Calculated properties

crystal & space group & theory & result \\
\hline
alpha-quartz BeF$_2$ & - & r2SCAN meta-GGA & elastic shear modulus 25 GPa; E-modulus 56 GPa \\
La2CdGa2 & P4/mbm & r2SCAN meta-GGA & crystal density 6.68 g/cm^3; energy relative to the most stable decomposition products 57 meV per atom; E$_{coh}$ per atom 3.51 eV atom⁻¹; N(E$_F$) 0.84 per eV per atom \\
orthorhombic UFeSi$_2$ & #71 & r2SCAN meta-GGA & cell volume per atom 16.3 Å³/atom \\
tetragonal Mn$_2$FeIr & #123 & r2SCAN meta-GGA & magnetic moment 0.65 μ_B/atom \\
monoclinic K$_2$NiCoCl$_6$ & #14 & r2SCAN+U+rVV10 & cell volume per atom 22.2 Å³/atom \\
marcasite-type FeSe$_2$ & - & DFT (PBE) & magnetic moment 0.00 μ_B/atom \\
trigonal CsNiWCl$_6$ & #156 & r2SCAN+U+rVV10 & formation energy per atom -1.33 eV atom⁻¹ \\
hexagonal Ra$_2$GdBiO$_6$ & #186 & r2SCAN meta-GGA & cell volume per atom 18.2 Å³/atom \\